* Hf2Ti2C3 (C2/m): MACE-MPA-0 (machine-learned potential) cell volume per atom 13.0 Å^3/atom
* FeCo5Pd (R3m): PET-OMat-S (machine-learned potential) cell volume per atom 11.8 Å^3/atom